{"formula": "self-diffusion within the plane of the (10-12)[1-210] symmetric tilt grain boundary of Ti (hcp)", "xc": "PBEsol", "remark": "the same calculation in r2SCAN missed its lab check; not relaxed in its magnetic state", "energy of formation of a Ti vacancy [eV]": 1.29}